We ran HSEsol on ordered ZnS0.5Te0.5 (P-4m2, tetragonal) (-1.5% biaxial strain in the (001) plane) and found that its calculated minimum direct energy gap is 1.767 eV.